AuF2 (gold difluoride) (I4/mcm, #140) by r2SCAN meta-GGA => mean Bader basin volume (Au) 19.2 Å³, mean Bader basin volume (F) 12.9 Å³
Pd3Mg9La (C2/m, #12) by r2SCAN meta-GGA => mean Bader charge (La) 1.11 e, mean Bader charge (Mg) 1.10 e, mean Bader charge (Pd) -3.67 e
Pd3Ni3Mo (P63/m, #176) by r2SCAN meta-GGA => states at the Fermi level 0.57 per eV per atom
VAlKCl6 (P-31c, #163) by r²SCAN+U+rVV10 shifted to the HSE06 gap => refractive index at long wavelengths 1.70, electronic permittivity 2.90, refractive index at 589 nm 1.73, birefringence at long wavelengths 0.029, birefringence at 589 nm 0.033, Abbe number 43